[PBEsol+D3] Cs3H2F (Immm): mean atomic volume = 28.1 Å3/atom
[DFT-HSE06] GaScGe (Cmcm, #63) (remark: doubtful: it includes the strain energy of another functional's geometry): ΔE_f = -0.58 eV per atom
[MACE-MPA-0+D3(BJ) (machine-learned potential)] Sc2Ge2O7 (C2/m, #12), under an applied pressure of 9 GPa: G_Hill = 50.98 GPa, modulus of elasticity (Hill average) = 139.5 GPa, Poisson's ratio ν_H in the Hill approximation = 0.368, polycrystalline longitudinal sound velocity = 7.460 km s⁻¹, transverse wave speed c_T in a polycrystalline solid = 3.410 km s⁻¹, θ_D from elastic constants = 500.4 K
[DFT-PBEsol] Mn2Ge (P6_3/mmc, #194), +0.75% (0001) biaxial strain: total energy per atom referenced to zero strain = 1.666 meV per atom, direction-averaged in-plane stress σ_ip (positive for tension) = 3.220 GPa